First-principles data

| formula | space group | case | theory | remark | result |
|---|---|---|---|---|---|
| orthorhombic GeSiO<sub>4</sub> | Cmmm | +1.5% strain along the [100] axis, no transverse cell relaxation | DFT (PBEsol) | - | average distance from each atom to its closest neighbor 1.820 Å; minimum first-shell distance around Si 1.797 Å; distance from Si to its farthest first-shell neighbor 1.830 Å |
| tetragonal Ba2CuTeO6 | I4/mmm | under biaxial strain of +3% in the (110) plane, other dimensions fixed | DFT (PBEsol) | - | average distance from each atom to its closest neighbor 2.150 Å; minimum first-shell distance around O 1.933 Å; distance from O to its farthest first-shell neighbor 2.143 Å |
| orthorhombic TaVO<sub>4</sub> | Cmmm | lattice fixed to that of TaWO<sub>4</sub> | DFT (PBE) | - | average distance from each atom to its closest neighbor 1.999 Å; average distance from the V site to its 6 nearest neighbors 2.025 Å |
| trigonal LiTi<sub>3</sub>S<sub>6</sub> | P-3m1 | lattice fixed to that of LiMo<sub>3</sub>S<sub>6</sub> | PBE+D3(BJ) | - | average distance from each atom to its closest neighbor 2.389 Å; average distance from the Ti site to its 6 nearest neighbors 2.388 Å |
| monoclinic B<sub>4</sub>AlSbAs<sub>4</sub> | Cm | +3% [010]/[001] shear strain | DFT (PBE) | - | average distance from each atom to its closest neighbor 2.139 Å; minimum first-shell distance around B 2.083 Å; distance from B to its farthest first-shell neighbor 2.304 Å |
| orthorhombic Ge<sub>3</sub>SiO<sub>8</sub> | Cmmm | ε<sub>biax</sub> = +1.5% in the (001) plane, all other strains zero | r2SCAN meta-GGA | - | average distance from each atom to its closest neighbor 1.839 Å; minimum first-shell distance around Ge 1.875 Å; distance from Ge to its farthest first-shell neighbor 1.952 Å |
| monoclinic Ge<sub>3</sub>Si<sub>3</sub>N<sub>8</sub> | Pm | +1.5% [100]/[010] shear strain | DFT (PBEsol) | - | average distance from each atom to its closest neighbor 1.763 Å; minimum first-shell distance around N 1.731 Å; distance from N to its farthest first-shell neighbor 1.869 Å |
| ReMoWO9 | P3m1 | - | r2SCAN meta-GGA | doubtful | average distance from each atom to its closest neighbor 1.875 Å |
| trigonal Mo<sub>2</sub>S<sub>3</sub>Te | P3m1 | +1.5% strain along the [0001] axis, no transverse cell relaxation | PBE+D3(BJ) | - | average distance from each atom to its closest neighbor 2.460 Å; minimum first-shell distance around S 2.398 Å; distance from S to its farthest first-shell neighbor 2.421 Å |
| AlBP2 | P3m1 | on the lattice of GaBP2 | r2SCAN meta-GGA | - | average distance from each atom to its closest neighbor 2.078 Å; average distance from the Al site to its 4 nearest neighbors 2.276 Å |
| tetragonal W<sub>4</sub>NS | I-4m2 | lattice fixed to that of W<sub>4</sub>CS | DFT (PBE) | - | average distance from each atom to its closest neighbor 2.233 Å; average distance from the N site to its 6 nearest neighbors 2.258 Å |
| tetragonal TaTiRu<sub>2</sub> | P4/mmm | +1.5% [110]/[001] shear strain | r2SCAN meta-GGA | - | average distance from each atom to its closest neighbor 2.686 Å; minimum first-shell distance around Ru 2.686 Å; distance from Ru to its farthest first-shell neighbor 2.713 Å |
| Mo3SnTe8 | - | sheet, -1.2% biaxial strain in its plane | PBE+D3(BJ) | - | average distance from each atom to its closest neighbor 2.773 Å; geometric thickness (center to center of the outermost atoms) 11.43 Å; minimum first-shell distance around Sn 2.840 Å; distance from Sn to its farthest first-shell neighbor 3.461 Å |
| monoclinic PtPdAu<sub>2</sub> | P2/m | +1.5% strain along the [100] axis, no transverse cell relaxation | DFT (PBEsol) | - | average distance from each atom to its closest neighbor 2.816 Å; minimum first-shell distance around Pd 2.817 Å; distance from Pd to its farthest first-shell neighbor 2.850 Å |
| rhombohedral ScInN<sub>2</sub> | R-3m | +1.5% strain along the [0001] axis, no transverse cell relaxation | DFT (PBE) | - | average distance from each atom to its closest neighbor 2.296 Å; minimum first-shell distance around Sc 2.275 Å; distance from Sc to its farthest first-shell neighbor 2.275 Å |
| tetragonal BaCaSn<sub>2</sub>O<sub>6</sub> | P4/mmm | lattice fixed to that of BaPbSn<sub>2</sub>O<sub>6</sub> | DFT (PBE) | - | average distance from each atom to its closest neighbor 2.235 Å; average distance from the Ca site to its 12 nearest neighbors 2.894 Å |